{"formula": "wallisite TlPbCuAs2S5", "xc": "DFT-r2SCAN", "mean Bader charge (Tl) [e]": 0.66, "mean Bader charge (Pb) [e]": 1.11, "mean Bader charge (Cu) [e]": 0.51, "mean Bader charge (As) [e]": 0.80, "mean Bader charge (S) [e]": -0.78}
{"formula": "YSn3", "sg": "Amm2", "xc": "DFT-r2SCAN", "mean Bader charge (Y) [e]": 1.53, "mean Bader charge (Sn) [e]": -0.51}
{"formula": "Cs2PaI4Br2", "sg": "C2/m, no. 12", "xc": "r2SCAN+rVV10", "mean Bader charge (Cs) [e]": 0.85, "mean Bader charge (Pa) [e]": 2.17, "mean Bader charge (I) [e]": -0.64, "mean Bader charge (Br) [e]": -0.66}
{"formula": "BaIrSn", "sg": "P2_1/c, no. 14", "xc": "DFT-r2SCAN", "mean Bader charge (Ba) [e]": 1.28, "mean Bader charge (Ir) [e]": -1.30, "mean Bader charge (Sn) [e]": 0.02}
{"formula": "MnTi4S8", "sg": "C2/m", "xc": "DFT-r2SCAN", "mean Bader charge (Mn) [e]": 1.27, "mean Bader charge (Ti) [e]": 1.79, "mean Bader charge (S) [e]": -1.05}
{"formula": "CuPO3", "sg": "Pbcm, no. 57", "xc": "r2SCAN+rVV10", "mean Bader charge (Cu) [e]": 0.72, "mean Bader charge (P) [e]": 3.86, "mean Bader charge (O) [e]": -1.52}
{"formula": "Rb2In7Bi", "sg": "P-4m2, no. 115", "xc": "DFT-r2SCAN", "mean Bader charge (Rb) [e]": 0.73, "mean Bader charge (In) [e]": -0.15, "mean Bader charge (Bi) [e]": -0.42}
{"formula": "WFeB", "sg": "Pnma, no. 62", "xc": "DFT-r2SCAN", "mean Bader charge (W) [e]": 0.85, "mean Bader charge (Fe) [e]": 0.17, "mean Bader charge (B) [e]": -1.02}
{"formula": "CaMgRh", "sg": "P-62m, no. 189", "xc": "DFT-r2SCAN", "mean Bader charge (Ca) [e]": 1.29, "mean Bader charge (Mg) [e]": 1.36, "mean Bader charge (Rh) [e]": -2.65}
{"formula": "YMg4Al2", "sg": "Cmmm, no. 65", "xc": "DFT-r2SCAN", "mean Bader charge (Y) [e]": 1.57, "mean Bader charge (Mg) [e]": 0.94}
{"formula": "TaRh8", "sg": "I4/mmm, no. 139", "xc": "DFT-r2SCAN", "mean Bader charge (Ta) [e]": 1.64, "mean Bader charge (Rh) [e]": -0.20}
{"formula": "Ti4Rh2Zn3", "sg": "C2/m", "xc": "DFT-r2SCAN", "mean Bader charge (Ti) [e]": 1.15, "mean Bader charge (Rh) [e]": -1.60, "mean Bader charge (Zn) [e]": -0.47}